DFT results

Task: estimate the GGA-PBE result for LiYSe₂ (R-3m, no. 166).
Answer: magnetic moment 0.00 μB per atom

Q: What does r2SCAN+rVV10 give for Sr₂Pb(PO₄)₂ (R-3m, no. 166)?
A: The volume is 12.8 Å³ per atom.

Task: estimate the HSE06 with 10% exact exchange result for LiNbO3-type lithium osmate (share: 10).
Answer: band gap by HSE06 with 10% exact exchange 0.61 eV

Q: What does r²SCAN give for NaTlTc₂O₈ (I-4, no. 82)?
A: The magnetic moment is 0.00 μB per atom.

Task: estimate the HSE result for Mg₂ZnWO₆ (R3, no. 146).
Answer: calculated least direct gap 4.65 eV

Q: What does r²SCAN give for Ba2MnO3 (C2/c)?
A: The magnetic moment is 0.00 μB per atom.

Q: What does HSE give for half-Heusler TaRuSb?
A: The calculated band gap is 1.30 eV.

Task: estimate the r²SCAN result for KBaLaTiO₅ (P4/n, no. 85).
Answer: formation energy -3.08 eV per atom

Q: What does GGA-PBE give for Li5Fe2Cr3O10 (C2/m)?
A: The volume is 8.8 Å³ per atom.

Task: estimate the r2SCAN+U result for Ni₂Mn₃F₁₀ (C2/m, no. 12).
Answer: volume 12.0 Å³ per atom

Task: estimate the r2SCAN+rVV10 result for TlSbSe₂ (P4/mmm, no. 123).
Answer: magnetic moment 0.00 μB per atom

Q: What does GGA-PBE give for BaLaScO4 (Cmc21)?
A: The formation energy is -3.21 eV per atom.

Q: What does HSE give for CaYF5 (P4/mmm)?
A: The calculated least direct gap is 8.11 eV.

Q: What does r2SCAN linear response give for Ba₃TiTc₂O₉ (P6₃/mmc, no. 194)?
A: The Curie-Weiss temperature by linear response is -761 K.

Task: estimate the r2SCAN+U result for Cs4Mn3F12 (I4/mmm).
Answer: magnetic moment 0.00 μB per atom

Task: estimate the r²SCAN result for Pd₂PtSn (P4/mmm, no. 123).
Answer: density 13.58 g/cm³, energy above competing phases -3 meV/atom, cohesive energy 4.77 eV/atom and states at Fermi level 0.20 per eV per atom

Q: What does HSE give for Zn₇(ClO₄)(NO₃)₁₃ (P3, no. 143)?
A: The calculated band gap is 4.35 eV.

Q: What does r²SCAN give for TbAuGa (P63/mmc)?
A: The formation energy is -0.89 eV per atom.

Task: estimate the r²SCAN result for RbInH₂ (Cmcm, no. 63).
Answer: energy above competing phases -41 meV/atom

Task: estimate the r²SCAN result for Nb4RhP (I422).
Answer: density 8.51 g/cm³, energy above competing phases 67 meV/atom, cohesive energy 6.34 eV/atom and states at Fermi level 0.55 per eV per atom

Q: What does GGA-PBE give for LaCo₄B₄ (P4₂/n, no. 86)?
A: The volume is 10.7 Å³ per atom.

Q: What does r2SCAN+rVV10 give for Li2MnOSe (P4/mmm)?
A: The volume is 13.4 Å³ per atom.

Task: estimate the r²SCAN result for Ce₃Ni₆Si₂ (Im-3m, no. 229) (remark: the magnetic order is undecided).
Answer: largest atomic moment 0.48 μB, magnetisation 0.21 T and size of the spin polarisation at Fermi level 91 %

Q: What does r²SCAN give for LuCuGe (P6₃mc, no. 186) (spin polarization neglected)?
A: The density is 9.76 g/cm³, the cohesive energy is 4.74 eV/atom and the states at Fermi level is 0.116 per eV per atom.

Task: estimate the GGA-PBE result for ZrTa₂B₄ (Immm, no. 71).
Answer: magnetic moment 0.00 μB per atom

Task: estimate the PBEsol+DMFT at 600 K, paramagnetic result for Cr2SeS2 (P-1) (double counting: following, kelvin: 600).
Answer: gap of the paramagnet by DMFT 0.6 eV, paramagnet's largest lasting local moment along one axis by DMFT 3.1 μB and largest instantaneous local moment along one axis by DMFT 3.33 μB

Q: What does r2SCAN+rVV10 give for LiPdAuZn (I4/mmm, no. 139)?
A: The volume is 14.1 Å³ per atom.

Task: estimate the r2SCAN+rVV10 result for CaSc₂I₆ (P312, no. 149).
Answer: volume 36.5 Å³ per atom

Q: What does r²SCAN give for Rh₄CuAl₃ (P4/mmm, no. 123)?
A: The shear modulus is 108 GPa and the Young's modulus is 277 GPa.

Task: estimate the r²SCAN result for ordered Zr₀.₅Ti₀.₅Co₂ (R-3m, no. 166).
Answer: formation energy -0.21 eV per atom

Task: estimate the r²SCAN result for ZnMn2O3 (P-3m1).
Answer: magnetic moment 0.00 μB per atom

Q: What does r²SCAN give for RhVO4H (P2/m) (remark: the magnetic order is undecided)?
A: The largest atomic moment is 0.88 μB, the magnetisation is 0.19 T, the size of the spin polarisation at Fermi level is 100 % and the lead of parallel spins over the best other order is 0.0 meV per magnetic atom.